DFT results

r2SCAN predicts that AlF3 [No. 65] (remark: has imaginary modes; without LO-TO splitting) has a highest-frequency Γ mode without LO–TO splitting of 682 cm-1.

r²SCAN+rVV10 predicts that Mg(ClO2)2·6H2O [P42/nmc] (remark: has imaginary modes; without LO-TO splitting) has a highest-frequency Γ mode without LO–TO splitting of 3570 cm-1.

r2SCAN predicts that K4UO2(PO4)2 [P42/nmc] (remark: without LO-TO splitting) has a highest-frequency Γ mode without LO–TO splitting of 1120 cm-1.

r2SCAN gives TlSb(AsO4)2 [No. 147] (remark: without LO-TO splitting) a highest-frequency Γ mode without LO–TO splitting of 966 cm-1.

r²SCAN+rVV10 gives C8H4MnO4 [No. 13] (remark: without LO-TO splitting) a highest-frequency Γ mode without LO–TO splitting of 3204 cm-1.

r2SCAN gives Ba7Sc6Al2O19 [P63/mmc] (remark: has imaginary modes; without LO-TO splitting) a highest-frequency Γ mode without LO–TO splitting of 1012 cm-1.

r2SCAN gives Y3BiRu4O14 [No. 166] (remark: without LO-TO splitting) a highest-frequency Γ mode without LO–TO splitting of 686 cm-1.

r²SCAN+rVV10 predicts that AlSiS [R-3m] (remark: without LO-TO splitting) has a highest-frequency Γ mode without LO–TO splitting of 525 cm-1.